First-principles data

r²SCAN+rVV10 run on F-43m GaN(110) on I-43d Bi4Ge3O12(110) finished: separation work = 1.55 J/m2, shortest distance across the interface = 1.86 Å, interface dipole potential = 0.75 eV
r²SCAN+rVV10 run on film of β-Ta₂N(101̄0) on tetragonal Mo₅Si₃(101) finished: separation work = 4.91 J/m2, shortest distance across the interface = 2.09 Å, work function difference (Ta₂N minus Mo₅Si₃) = -0.04 eV
r²SCAN+rVV10 run on film of cubic MgRh₂O₄(100) on orthorhombic PbZrO₃(001) finished: separation work = 1.96 J/m2, shortest distance across the interface = 1.94 Å, interface dipole potential = 0.20 eV
r²SCAN with HSE06 band edges run on ErSi on GaAs(110) (remark: this method failed a lab check: a barrier's change between two contacts on one III–V crystal; this method failed a lab check: a barrier's change between two nitrides or other such compounds on Si or Ge; 4f levels left out) finished: n-type SBH = 0.55 eV, p-type SBH = 0.68 eV
r²SCAN+rVV10 run on Sn(100)–Sn-terminated SrSnO₃(010) (orthorhombic perovskite type) interface (remark: this method failed a lab check: a work of adhesion's change between two substrates) finished: ideal work of separation (W_sep) = 1.03 J/m2, Wad (capped at 2γ_metal) = 1.03 J/m2, wetting angle = 42 °
r²SCAN+rVV10 run on Al(111) on Nb2O5(111) (B-type pentoxide structure) finished: interfacial separation = 1.44 Å
r²SCAN run on P in place of Si at the interface of SiO2 on Si(110), abrupt model, 1.59×10¹⁴ per cm² (remark: a nearly equal site gives another shift; includes band bending; an idealized interface; this method failed its lab check) finished: dopant-induced potential step at the SiO₂/Si interface (positive when SiO₂ bands rise relative to Si) = -0.52 eV
r²SCAN+rVV10 run on Ga(010) on HfSiO4(101) (zircon structure) finished: interfacial separation = 2.46 Å
r²SCAN+rVV10 run on R-3m Ba3Nb2O8(0001) on P63/m Ba4Ta2O9(0001) finished: separation work = 1.18 J/m2, shortest distance across the interface = 2.59 Å, interface dipole potential = 0.23 eV
r²SCAN+rVV10 with HSE06 band edges run on Pt(111)–TeO₂(100) (paratellurite type) interface finished: n-type SBH = 2.44 eV
r²SCAN+rVV10 run on film of tetragonal ZrO₂(001) on 1L-MoTe₂ (remark: this method missed its lab check) finished: film's out-of-plane static permittivity = 17.3
r²SCAN run on crystalline MoC deposited on a-Al₂O₃, interfacial oxygen 2 nm⁻² (remark: a learned potential made the glass) finished: work function of the separated electrode = 5.033 eV, work of adhesion Wad for rigid separation = 2.374 J/m2
r²SCAN with HSE06 band edges run on Ti2Ga on Si(111) (remark: this method failed its lab check) finished: n-type SBH = 0.37 eV, p-type SBH = 0.75 eV
r²SCAN+rVV10 run on Cu(111)–WO₃(010) (monoclinic tungsten trioxide type) interface (remark: this method failed a lab check: a work of adhesion's change between two substrates) finished: ideal work of separation (W_sep) = 0.78 J/m2, Wad (capped at 2γ_metal) = 0.78 J/m2, wetting angle = 126 °
r²SCAN+rVV10 run on film of fcc Al(111) on monoclinic Ba₂Bi₂O₅(100) finished: shortest distance across the interface = 1.83 Å, interface dipole potential = 0.92 eV
r²SCAN with HSE06 band edges run on AlP(001)–V interface (remark: this method failed a lab check: a barrier's change between two contacts on one III–V crystal; this method failed a lab check: a barrier's change between two nitrides or other such compounds on Si or Ge) finished: n-type SBH = 0.72 eV, p-type SBH = 1.53 eV
r²SCAN+rVV10 with HSE06 band edges run on orthorhombic Sr₂PdO₃(001)/hexagonal InN(101̄0) stack finished: ΔEv (Sr₂PdO₃ relative to InN) = -0.27 eV, ΔEc (Sr₂PdO₃ relative to InN) = 1.07 eV
r²SCAN run on SiGe(110)–Nb₃Au₂ interface finished: γ_int = 0.48 J/m2
r²SCAN+rVV10 run on film of hexagonal WB₂(0001) on monoclinic CaGa₄O₇(201̄) (remark: this method failed a lab check: work of separation) finished: separation work = 2.11 J/m2
r²SCAN+rVV10 run on film of trigonal B₂O₃(011̄1) on cubic InP(110) finished: separation work = 0.24 J/m2, shortest distance across the interface = 2.17 Å, interface dipole potential = 0.19 eV
r²SCAN+rVV10 with HSE06 band edges run on tetragonal Ga₂AsP(001) [zincblende (100)] covered by tetragonal InBi(001) (remark: this method failed a lab check: a barrier's change between two metals on one substrate) finished: n-type SBH = 1.48 eV, p-type SBH = 0.28 eV
r²SCAN run on Hf2Pd on AlN(0001) finished: γ_int = 1.87 J/m2
r²SCAN run on Ba3Mo on amorphous HfO2 (remark: a learned potential made the glass; this method failed a lab check: effective work function on HfO₂) finished: gate electrode EWF = 3.170 eV
dielectric-dependent PBE0 run on GaN channel with an a-B₀.₈Ti₀.₂O₁.₆ dielectric (remark: a learned potential made the glass) finished: computed insulator band gap = 7.388 eV